{"compound": "Mg2Hg2TeSe3", "space_group": "C2", "method": "HSEsol", "volume [Å³/atom]": 28.5}
{"compound": "Cu2CdGeTeS3", "space_group": "Cm", "method": "r²SCAN+rVV10", "volume [Å³/atom]": 21.5}
{"compound": "FeCo4", "space_group": "I4/m", "method": "r2SCAN", "volume [Å³/atom]": 11.1}
{"compound": "Ni3C (nickel carbide)", "space_group": "R-3c", "method": "PBEsol", "volume [Å³/atom]": 9.5}